DFT results

Task: estimate the r2SCAN meta-GGA result for hexagonal Sr3Ge5 (space group P-62m, no. 189).
Answer: reflectance at a wavelength of 450 nm 47 %, reflectance at a wavelength of 550 nm 41 %, reflectance at a wavelength of 633 nm 43 % and reflectance at a wavelength of 650 nm 42 %

Q: What does r2SCAN meta-GGA give for cubic Rb2ZnF6 (space group Fm-3m, no. 225)?
A: The max. atomic-sphere spin moment ms is 0.44 Bohr magnetons.

Q: What does r2SCAN meta-GGA give for YAuSi (space group P-6m2)?
A: The calculated band-gap energy is 0.0 eV.

Q: What does r2SCAN meta-GGA give for trigonal CaPuIrO6 (space group P-31c, no. 163)?
A: The CBM effective mass is 2.60 m_e.

Task: estimate the r2SCAN meta-GGA result for Mg2HfIn3 (space group Cmmm).
Answer: mean Bader atomic volume of magnesium 7.0 Å^3, mean Bader atomic volume of hafnium 21.6 Å^3 and mean Bader atomic volume of indium 31.1 Å^3

Task: estimate the r2SCAN meta-GGA result for Ni2InAl (space group P4/mmm).
Answer: shear modulus 62.3 GPa, Young's modulus (Y) 165 GPa, Poisson's ratio σ 0.32, crystal density 8.01 g cm⁻³, incompressibility K 152 GPa and AU 0.90

Q: What does r2SCAN meta-GGA give for tetragonal Sc4Co3Au (space group P4/mmm, no. 123)?
A: The size of the spin moment per cobalt atom with spin-orbit interaction included is 1.28 Bohr magnetons.

Task: estimate the r²SCAN+U result for monoclinic V2O3F (space group C2, no. 5).
Answer: me* at 11° from [10−1] 2.8 m_e, effective electron mass in the b direction 4.5 m_e and me* at 3° from [101] 8.7 m_e

Task: estimate the r2SCAN meta-GGA result for tetragonal Sr2RhPd3In4 (space group P-4m2, no. 115).
Answer: NN Pd–In separation 2.66 Å, NN Rh–In separation 2.66 Å and NN Sr–Rh separation 3.47 Å

Q: What does r2SCAN meta-GGA give for Ni2CuAuN (space group P4/mmm)?
A: The number of electrons in occupied 2p states per N atom is 4.4 and the band center ε_2p − EF of occupied N states is -6.18 eV.

Q: What does r2SCAN meta-GGA give for rhombohedral NaCuF2 (space group R-3m, no. 166)?
A: The ab-plane effective electron mass is 1.9 m_e and the c-axis electron effective mass is 0.68 m_e.

Task: estimate the HSE06 hybrid DFT result for K3NpCl7 (space group Cm).
Answer: calculated minimum vertical gap between the valence and conduction bands 3.21 eV

Q: What does r2SCAN meta-GGA give for hexagonal LuTa7O19 (space group P-6c2, no. 188)?
A: The number of electrons in occupied 5d states per Lu atom is 1.0, the VBM-referenced center of mass of the occupied Lu 5d partial DOS is -2.76 eV, the number of electrons in occupied 4f states per Lu atom is 14, the VBM-referenced center of mass of the occupied Lu 4f partial DOS is -2.62 eV, the number of electrons in occupied 5d states per Ta atom is 2.3 and the VBM-referenced center of mass of the occupied Ta 5d partial DOS is -3.78 eV.

Q: What does r2SCAN meta-GGA give for tetragonal Tl2UF8 (space group I4/mmm, no. 139)?
A: The stiffness matrix element C11 is 17.0 GPa, the stiffness matrix element C12 is 16.5 GPa, the stiffness matrix element C13 is 19.7 GPa, the stiffness matrix element C33 is 37.1 GPa, the stiffness matrix element C44 is 6.2 GPa and the stiffness matrix element C66 is 4.2 GPa.

Task: estimate the r²SCAN + spin-orbit coupling result for monoclinic Na3AcBi2Se6 (space group C2/m, no. 12).
Answer: VB spin splitting 0.00 meV, linear spin-splitting coefficient for holes 0.00 eV Å, conduction band spin-splitting energy 0.00 meV and spin-splitting parameter α of the conduction band 0.00 eV Å

Task: estimate the r2SCAN meta-GGA result for Mn2CrGeSe6 (space group R3).
Answer: B0 69 GPa